Simulation summary

Task: estimate the r2SCAN result for tetragonal LiPd5Be3Ga (P4/mmm).
Answer: bulk modulus 155 GPa